Computed values

According to WC, L12 Al₃Sc has a near-Fermi-level density of states (DOS, window half-width ≈ 0.2 eV) of 0.327 states/eV per atom and a mean Fermi velocity ⟨vF⟩ of 7.170 10⁵ m/s.
According to LAK, the (11-20) surface of rhombohedral Al4C3 in R-3m (8.3 Å film) has an electron affinity of 3.62 eV.
According to GGA-PBEsol, SnCuAg₂(010) surface in P2₁/m (thickness t = 6.9 Å) has an average nearest-neighbor distance of 2.726 Å, a geometric slab thickness excluding atomic radii of 4.964 Å and a minimum atomic pair distance r_min of 2.636 Å.
According to r²SCAN, B2NAs in C2/m has a near-Fermi-level density of states (DOS, window half-width ≈ 0.2 eV) of 0.130 states/eV per atom.
At the MACE-MPA-0 (machine-learned potential) level, Mg_Li⁰ in orthorhombic MgLiN (24-atom supercell, elemental reference states) shows a defect formation energy of 0.15 eV.
At the HSE06@PBE level, the (11-20) surface of NaLuS2 in R-3m (7.7 Å film) shows a computed energy band gap of 3.67 eV.
At the r2SCAN+D3(BJ)-ATM level, 2H-AlP shows a K0 of 93 GPa. As measured, AlP (F-43m) has a bulk modulus of 95 GPa.
According to GGA-PBEsol, In₄NPAs₂ in R3m has a mean atomic volume of 24.1 Å^3/atom.
At the HSE06@PBE level, cubic Na₂S(110) surface (thickness t = 11.6 Å) shows a computed energy band gap of 3.08 eV.
At the GGA-PBEsol level, a neutral As vacancy in Sr2AsH in P4/mmm (32-atom cell, from the pure elements) shows a defect formation energy of 3.34 eV.
According to r²SCAN, B11 CuTi(101) surface (thickness t = 11.1 Å) has a near-Fermi-level density of states (DOS, window half-width ≈ 0.2 eV) of 0.792 states/eV per atom.
According to PET-OMat-S (machine-learned potential), a sheet of GeBi₂Te₄ in R3m (1L) (remark: doubtful: it includes the strain energy of another functional's geometry) has an enthalpy of formation of -0.15 eV/atom.
At the PBE+D3(BJ) level, a sheet of GeAsSe in Pnna (2 ML) shows a computed energy band gap of 1.65 eV.
According to HSE, zinc-blende CdO has a computed lowest direct band-gap energy E_dir of 0.996 eV. In the lab, CdO (Fm-3m) shows a smallest direct gap of 2.26 eV (polycrystal, optical, degenerate n-type, annealed at 900 C, Burstein shifted, photocurrent spectroscopy).
According to GGA-PBE, As substituting for S in galena (PbS) in Fm-3m (1 in 16) has a computed widest gap in the density of states around EF of 0.208 eV and a computed E_LUMO − E_HOMO of 0.000 eV. Experimentally, undoped PbS (Fm-3m) has a band gap of 0.41 eV (bulk).
At the GGA-PBE level, Ni_V in MoHfV₂O₈ in Cmmm (1/4 substitution) (remark: doubtful) shows a substitution energy of 3.94 eV.